Simulation summary

crystal & symmetry & case & functional & remark & result \\
\hline
BeF4H4Mg3 & #5 & - & PET-MAD-S 1.6 (machine-learned potential) & - & mean atomic volume 17.0 Å3/atom \\
KNb3O9Rb2 & #156 & - & PBEsol & - & CBM effective mass 0.79 m0 \\
Al2Ga5P3Sb4 & #160 & at 4.5 GPa & HSE06 & - & computed minimum direct band gap 0.257 eV \\
Cd2Pb2ZnSe5 & R3m & - & PET-MAD-S 1.6 (machine-learned potential) & without LO-TO splitting & highest phonon wavenumber at q = 0 (without LO–TO splitting) 203 1/cm \\
C3GeSnZr3 & #38 & using the GeTa3C3Sn cell parameters & PBEsol & - & mean nearest-neighbor separation 2.170 angstrom; Zr-site bond distance averaged over the first neighbor shell 2.132 angstrom \\
CrLi2O2 & #164 & - & r2SCAN & not the ground state & mean density of states in a window of roughly ±0.2 eV centred on E_F 0.215 states/eV per atom; spin polarisation near the Fermi level 62.47 %; maximum site-projected spin moment 2.605 μB \\
HfPt2Ni & I4/mmm & - & HISS & - & computed VBM–CBM gap 0.00 eV \\
ordered HfGeSe0.25S0.75 & #107 & - & r2SCAN & doubtful & mean density of states in a window of roughly ±0.4 eV centred on E_F 0.089 states/eV per atom \\
O7ScSi2Y & #5 & - & PET-OMAD-S (machine-learned potential) & - & mean atomic volume 12.1 Å3/atom \\
ordered SrCaSi0.5Ge0.5O4 & #5 & - & rigid-ion Morse (force field) & - & Voigt–Reuss–Hill shear modulus 31.15 GPa; Hill-averaged Young's modulus 82.81 GPa; highest Γ-point phonon frequency of the simulation cell 897.8 1/cm; enthalpy of mixing ΔH_mix from the F222 end members Sr4SiGeO8 and Ca4SiGeO8 -5.113 meV per atom; Poisson's ratio (Voigt–Reuss–Hill average) 0.329; aggregate compressional wave velocity V_P 5.612 km s⁻¹ \\
MgO5TiZr & #36 & at 2 GPa & HISS & - & computed minimum direct band gap 5.952 eV \\
CHfNTi & #51 & - & PBEsol & - & θ_D from elastic constants 575.0 K \\